Computed values

* Fe2TlSnO6 (iron thallium tin oxide) [R3, No. 146], silicon dopant on a tin site (Si_Sn), 1 in 4: HSE (remark: doubtful: the cells may differ in a second way, such as a distortion that only some of them made, so their differences needn't come from the stated change) total magnetic moment per cell 2 μB
* TiMo6 [Fmmm], (001) surface, 15.4 Å film: EAM (force field) surface energy γ 2.13 J/m2
* Ti3SiO [Cmcm], As substituting for Si, 1 in 6: HSE substitutional energy -0.35 eV
* PtPd4Cu4 [I4/mmm], (001) surface, 5.6 Å film: GGA-PBEsol density of states within about 0.2 eV of the Fermi energy 0.907 states/eV per atom
* HfCoAl2 [P4/mmm], neutral Co interstitial, 32-atom cell, from the pure elements: GGA-PBEsol E_form 2.35 eV
* Ta5Te2 (tantalum telluride), antimony dopant on a tantalum site (Sb_Ta) (next to 13 Ta and 1 Te) in a sheet, 1 in 20: LDA (remark: doubtful) work function 4.28 eV
* AuCuIn [I4/mmm]: r²SCAN unit-cell parameter a 3.960 Å, length of lattice vector c 13.62 Å, calculated density 11.68 g/cm³, mean nearest-neighbor separation 2.694 Å, minimum distance between any two atoms 2.642 Å
* CdZn5SSe5 [Cm], neutral Se vacancy (site 2 of 5), 36-atom cell: M08-SO (remark: doubtful: the step to a band edge, which was taken from another method's bands, may not hold here) theoretical largest spacing between adjacent energy levels near the Fermi level 4.329 eV, theoretical energy gap between occupied and unoccupied states 4.329 eV
* HfSnS4 (hafnium tin sulfide) [C2/c, No. 15], two-dimensional crystal, 2 layers: rVV10 valence band maximum below the vacuum level 6.81 eV
* ZrCo6Si6 [P6/mmm]: GGA-PBEsol (remark: doubtful: the average over energy may be far from the value at the Fermi level itself, and can even change the other way) density of states within about 0.4 eV of the Fermi energy 0.642 states/eV per atom
* Tl2SnF2Br4 [C2/m]: LDA (remark: doubtful) directionally averaged hole effective mass (harmonic mean) 1.238 m_e
* MgCu2 [P63/mmc], neutral Cu vacancy (site 1 of 2), 36-atom cell, Cu-rich: GGA-PBEsol E_form 1.03 eV
* La7Pt2Te2 (lanthanum platinum telluride) [Imm2, No. 44], strontium dopant on a lanthanum site (Sr_La) (3-fold site), 1 in 21: GGA-PBEsol substitutional energy 0.18 eV
* Au-Sn-Bi compound Au6Sn2Bi [C2/c, No. 15], (001) slab, 3.5 Å film: GGA-PBEsol (remark: doubtful) work function 4.56 eV
* V-Mn-Pd compound V2MnPd6 [C2/m, No. 12], (100) slab, 8.1 Å film: r²SCAN surface energy γ 1.92 J/m2
* Mg-Pt-Zn compound MgPt4Zn3 [I4/mmm, No. 139]: r²SCAN density of states within about 0.4 eV of the Fermi energy 0.219 states/eV per atom
* SrTcO3 (strontium technetium oxide) [C2/m, No. 12], (110) slab, 10.4 Å film: r2SCAN+rVV10 EA 3.03 eV
* FLiO4PV [P-1, No. 2], germanium dopant on a phosphorus site (Ge_P), 1 in 4: HSE theoretical energy gap between occupied and unoccupied states 2.141 eV, total magnetic moment per cell 7 μB, maximum atom-resolved spin moment 1.648 μB
* Hf4NbN4 (hafnium niobium nitride) [I4/m, No. 87], neutral hafnium-on-niobium antisite (Hf_Nb), 36-atom cell: r²SCAN mean outward displacement of first-shell atoms from the defect site -0.015 Å, largest displacement magnitude among host-lattice atoms 0.029 Å
* W3Se2 (tungsten selenide) [I4/mmm, No. 139]: HISS density of states within about 0.4 eV of the Fermi energy 0.491 states/eV per atom
* Cd5Hg2Te7 [Cm], neutral Hg-on-Te antisite (site 6 of 7), 42-atom cell: r2SCAN+D3(BJ)-ATM (remark: doubtful) total magnetic moment per cell 0.204 μB, maximum atom-resolved spin moment 0.029 μB
* LaCO [C2/m], Ti substituting for La, 1 in 8: r²SCAN theoretical largest spacing between adjacent energy levels near the Fermi level 2.566 eV, theoretical energy gap between occupied and unoccupied states 0.157 eV
* AlGa3P3Sb(11-20) surface [R3m, No. 160], 7.9 Å film: HSE theoretical VBM–CBM gap 1.56 eV
* In2Te (indium telluride) [Cmcm, No. 63], (100) slab, 8.7 Å film: LDA density of states within about 0.2 eV of the Fermi energy 0.387 states/eV per atom
* Li2TlAsS4 [I-42m], (100) surface, 9.9 Å film: TM (remark: doubtful: it includes the strain energy of another functional's geometry) surface energy γ 0.35 J/m2
* SrNiCuSi (strontium nickel copper silicide) [P-6m2, No. 187], (11-20) slab, 4.0 Å film: r²SCAN work function 3.25 eV
* Nb-Co-Ni compound NbCo4Ni [F-43m, No. 216], neutral niobium-site vacancy (V_Nb), 24-atom cell, from the pure elements: LDA (remark: doubtful: it includes the strain energy of another functional's geometry) E_form 5.57 eV
* CdZn2O3 (cadmium zinc oxide) [Cc, No. 9], neutral cadmium-site vacancy (V_Cd), 36-atom cell: GGA-PBEsol (remark: doubtful: the moment doesn't fit the electron count, so bands are partly filled on this k-mesh) total magnetic moment per cell 1.661 μB, maximum atom-resolved spin moment 0.197 μB
* FeCo2NiSe6 [R3]: r²SCAN unit-cell parameter a 6.021 Å, length of lattice vector c 15.91 Å
* Y-Zr-Zn compound YZrZn2 [Fm-3m, No. 225]: GGA-PBEsol density of states within about 0.2 eV of the Fermi energy 1.091 states/eV per atom, average band velocity magnitude at E_F 2.355 10⁵ m/s, G_Hill 33.96 GPa, polycrystalline Young's modulus (Hill) 90.17 GPa, elastic stiffness c11 111.5 GPa, elastic stiffness c12 75.08 GPa
* MgWRh2 [P4/mmm], (110) surface, 4.0 Å film: PBEsol+DMFT largest long-lived d-shell local moment in the paramagnetic state 0.073 μB, max. d-shell μ_inst 1.171 μB, mass enhancement factor 1.079
* Pb7S3Se4(100) surface [C2/m, No. 12], 8.6 Å film: GGA-PBEsol EA 4.08 eV